Zr3TiS4Se4, nanosheet; HSE03 (remark: doubtful: it includes the strain energy of another functional's geometry); mixing energy relative to isostructural TiSSe and ZrSSe sheets: 14.01 meV atom⁻¹
MgTiRh4Zn2 (P4/mmm, #123), neutral vacancy on the zinc sublattice (site 2 of 2), 32-atom cell; rev-vdW-DF2; electronic density of states near the Fermi level (within about 0.4 eV): 0.507 states/eV per atom
ZrSeS (Imma, #74); GFN1-xTB (tight binding); bulk modulus: 26 GPa
ZrNbRuC (P-6m2, #187), titanium-on-niobium substitution, 1 in 8; r2SCAN+SOC; electronic density of states near the Fermi level (within about 0.4 eV): 0.581 states/eV per atom
Mg2LaCo9 (C2/m, #12), neutral vacancy on the cobalt sublattice (12-fold site), 36-atom cell, from the pure elements; PET-OMat-S (machine-learned potential); formation energy E_f: 0.04 eV
AuIn2SnBi (P3m1, #156); HSE06; electronic density of states near the Fermi level (within about 0.2 eV): 0.415 states/eV per atom
TiNiZnIn (F-43m, #216), (110)-oriented surface, 6.6 Å film; r²SCAN; average nearest-neighbor distance ⟨dNN⟩: 2.605 angstrom; vertical distance between the film's topmost and bottommost nuclei: 5.212 angstrom; smallest interatomic separation: 2.493 angstrom
Hf4MoPd3 (P4/mmm, #123); PBEsol; lowest Γ-point phonon frequency excluding acoustic modes (imaginary reported as negative): 47.83 1/cm
Y8P3S4 (C2/m, #12), neutral hydrogen at an interstitial site, 30-atom cell, from the pure elements; LDA (remark: doubtful: it includes the strain energy of another functional's geometry); formation energy E_f: -0.68 eV
PtNi3Cu2Al4 (P3m1, #156), (11-20)-oriented surface, 6.0 Å film; r2SCAN+rVV10; work function: 4.76 eV
Zn8Te3Se5 (Cm, #8); LDA (remark: doubtful: it includes the strain energy of another functional's geometry); energy of mixing ΔE_mix (reference states: ZnTe and ZnSe, both in space group R-3m): 8.509 meV atom⁻¹
Zr2V3Pt (P63/mmc), neutral Pt-on-Zr antisite, 36-atom cell, from the pure elements; PBEsol; formation energy E_f: 0.04 eV
Y2RuIr3Ga4 (P-4m2); LDA; electronic density of states near the Fermi level (within about 0.4 eV): 0.509 states/eV per atom
LaYPd4Al2 (P-6m2, #187), zinc-on-aluminum substitution, 1 in 8; OFR2 (remark: doubtful: it includes the strain energy of another functional's geometry); substitution energy: 0.60 eV
In8BiAs9 (R3m, #160), far pair; PBEsol (remark: doubtful); total spin moment per cell: 0.146 μ_B; largest atomic spin magnetic moment: 0.011 μ_B; defect–defect interaction energy (negative if attractive): -0.020 eV
Ba3Sn2O7 (I4/mmm, #139), indium-on-tin substitution, 1 in 4; PBEsol; computed widest band gap in the vicinity of the Fermi level: 2.178 eV; computed energy of the lowest unoccupied state relative to the highest occupied state: 0.000 eV